CuCoNi2 in F-43m by SevenNet-l3i5 (machine-learned potential) => formation enthalpy 0.1 eV atom⁻¹
HFeO2 in Pmn21 by TPSS => DOS near EF (about ±0.2 eV) 0.255 states/eV per atom, DOS spin polarization near EF -99.87 %, maximum site-projected spin moment 0.912 Bohr magnetons [lab value: HFeO2 (goethite, Pnma): ordered moment = 3.8 μB (for Fe)]
Co4GeSi3 in R3, -1% uniaxial strain along [1-100] by MACE-MPA-0 (machine-learned potential) => E(ε) − E(0) 1.113 meV atom⁻¹, uniaxial stress (tension positive) -3.216 GPa
Cd3MgSe4 in Amm2 by HSE06@PBE => theoretical lowest direct bandgap 1.689 eV